First-principles data

| compound | space group | method | result |
|---|---|---|---|
| RbPbInBr₆ | No. 163 | r2SCAN+rVV10 | energy above hull 45 meV/atom; cohesive energy 2.94 eV/atom; density 4.37 g/cm³; formation energy with spin-orbit coupling -1.189 eV/atom |
| NaO3 | Imm2 | r2SCAN | bulk over shear modulus 2.43; longitudinal sound speed 4.49 km/s; transverse sound speed 2.31 km/s; mean sound speed 2.59 km/s; Debye temperature 328 K; minimum lattice thermal conductivity 0.92 W/(m K) |